DFT results

Mg2Cd2Te3I2 in I-4m2, gap: HSE06, wavelength: 201, period: 104, width: 31, height: 156 by Meep, on r2SCAN with the gap of HSE06 → wire-grid PER at 201 nm 31.0 dB, optical transmission through the wire-grid polarizer (WGP) at 201 nm 27 %